Computed values

Formula, Symmetry, Case, Method, Volume per atom [A^3/atom]
GdYWO6, "P2_12_12_1, No. 19", randomly substituted solid solution, r²SCAN, 13.2